gaseous Fe3(CO)9S2, from the crystal with space group P-1, 2 formula units per primitive cell by rev-vdW-DF2 -> dipole moment μ 0.45 D, lowest harmonic frequency 6 cm⁻¹, mean distance between bonded iron and carbon atoms 1.777 angstrom, mean distance between bonded iron and sulfur atoms 2.240 angstrom, mean bridged iron–iron distance 2.578 angstrom
gaseous La(NH2)(OEt)2, name: amidodiethoxolanthanum by ωB97M-V without VV10//ωB97X-D3(BJ) -> μ 2.14 D
gaseous Al(C13H25N2)(Me)2 (C13H25N2 has SMILES CC(=CC(C)=NC(C)(C)C)[N-]C(C)(C)C), from the crystal with space group Fdd2, 2 formula units per primitive cell by rev-vdW-DF2 -> dipole moment μ 2.72 D, mean distance between bonded aluminum and nitrogen atoms 1.958 angstrom, mean distance between bonded aluminum and carbon atoms 1.999 angstrom
gaseous Ni(SiCl3)Cl by ωB97X-D3(BJ) -> dipole moment μ 3.25 D